Computed values

Within DFT-r2SCAN, monoclinic Fe₂P₃O₁₀Cl (C2, No. 5) is found to have a largest local moment of 3.82 Bohr magnetons, a magnetic polarization J of 0.00 T and a FM stabilisation energy against the most favourable competing order of -32 meV per magnetic atom. Within DFT-HSE06, LiBeSbO4 (Pnma) is found to have a calculated minimum vertical gap between the valence and conduction bands of 4.29 eV. Within r2SCAN+rVV10, orthorhombic MnZrSe₃ (Fddd, No. 70) is found to have a calculated density of 5.41 g cm⁻³, an E_compound − E_competing phases of 47 meV atom⁻¹ and a cohesive energy of the solid of 4.78 eV per atom. Within DFT-r2SCAN, monoclinic V₃Mn₂Fe (Pm, No. 6) is found to have a formation enthalpy of 0.00 eV per atom. Within r2SCAN+U, MnSi2B2O8 (P-3c1) is found to have a formation enthalpy of -2.76 eV per atom. Within r2SCAN+rVV10, triclinic Mg₂CrBi (P1̄, No. 2) is found to have a volume per atom of 23.5 Å³/atom. Within revTPSS, hexagonal CaIn₂ (P6₃/mmc, No. 194) is found to have a volume per atom of 26.2 Å³/atom. Mn2Au3Si (P21/m) was studied in DFT-r2SCAN (remark: the magnetic order is undecided), where its net spin moment equals 0.22 Bohr magnetons per atom. Within DFT-r2SCAN, U4Co4AlGe (P-4) is found to have a calculated density of 12.24 g cm⁻³, an E_compound − E_competing phases of 97 meV atom⁻¹, a cohesive energy of the solid of 5.01 eV per atom and an electronic DOS g(EF) of 0.77 per eV per atom. Within DFT-r2SCAN, LuThO3F (R-3m) is found to have a bulk modulus of 176 GPa. Within DFT-r2SCAN, orthorhombic Cr₈B (Cmcm, No. 63) is found to have a calculated density of 6.50 g cm⁻³, an E_compound − E_competing phases of 100 meV atom⁻¹, a cohesive energy of the solid of 3.78 eV per atom and an electronic DOS g(EF) of 0.10 per eV per atom. orthorhombic AgMn₄AsTe₃ (Pmm2, No. 25) was studied in DFT-HSE06, where its calculated minimum vertical gap between the valence and conduction bands equals 1.19 eV and its calculated electronic band gap Eg with SOC included equals 0.75 eV. Within r2SCAN+rVV10, MoMn3AlAs4 (P21/m) is found to have a calculated band-gap energy of 0.00 eV. monoclinic YAu₃P₂ (Cm, No. 8) was studied in r2SCAN+rVV10, where its volume per atom equals 21.3 Å³/atom. monoclinic CoSbF₆ (P2₁, No. 4) was studied in r2SCAN+U+rVV10 (remark: the magnetic order is undecided), where its largest local moment equals 2.65 Bohr magnetons, its magnetic polarization J equals 0.00 T and its FM stabilisation energy against the most favourable competing order equals -4 meV per magnetic atom. tetragonal BaPb₂MgCd₄O₈ (I4/mmm, No. 139) was studied in DFT-r2SCAN, where its calculated density equals 8.19 g cm⁻³, its E_compound − E_competing phases equals 210 meV atom⁻¹, its cohesive energy of the solid equals 3.75 eV per atom and its electronic DOS g(EF) equals 0.06 per eV per atom. monoclinic Bi₂PoTe₂ (C2/m, No. 12) was studied in r2SCAN+rVV10, where its calculated density equals 8.24 g cm⁻³, its E_compound − E_competing phases equals -1 meV atom⁻¹ and its cohesive energy of the solid equals 2.75 eV per atom. A (112)-oriented surface of tetragonal V₄MnFe₃ (P4/mmm, No. 123) was studied in DFT-r2SCAN, where its surface formation energy equals 2.83 J m-2. trigonal Ni₂MoSe₅ (P3̄m1, No. 164) was studied in r2SCAN+rVV10, where its volume per atom equals 18.7 Å³/atom. triclinic Fe₉(OH)₂₇·5H₂O (P1, No. 1) was studied in r2SCAN+U+rVV10, where its bulk modulus equals 69 GPa. Within r2SCAN+rVV10, Y2FeS4 (Cm) is found to have a net spin moment of 0.00 Bohr magnetons per atom. Within r2SCAN+rVV10, triclinic Au₂ZrOSe₄ (P1, No. 1) is found to have a volume per atom of 23.0 Å³/atom. Within DFT-r2SCAN, orthorhombic ScSn (Cmcm, No. 63) (spin polarisation off) is found to have a volume per atom of 23.7 Å³/atom. rhombohedral AlP₃O₆F₆ (R3̄c, No. 167) was studied in r2SCAN+rVV10, where its calculated density equals 2.18 g cm⁻³, its E_compound − E_competing phases equals -21 meV atom⁻¹ and its cohesive energy of the solid equals 5.12 eV per atom.